DFT results

TASK on r2SCAN geometries gives 4H-SiC (P63mc) with Bi on 6.25% of the C sites (3.0×10²¹ cm⁻³) (periodic array of neutral dopants, site beside 4 Si (hexagonal), at the undoped r2SCAN lattice, site symmetry 3m, no spin-orbit coupling) (remark: not checked against measurements; another form is close in energy, and other methods may prefer it; the valence band edge is ill-defined) a calculated mean energy of the lowest majority-spin impurity band in the gap (above the valence band edge) of 0.33 eV, a calculated bottom of the lowest majority-spin impurity band in the gap (above the valence band edge) of -0.04 eV, a calculated top of the lowest majority-spin impurity band in the gap (above the valence band edge) of 0.86 eV, a filling of the lowest majority-spin impurity band in the gap of 100 %, a share on Bi of the lowest majority-spin impurity band in the gap of 31 % and a share on Bi's neighbors of the lowest majority-spin impurity band in the gap of 17 %.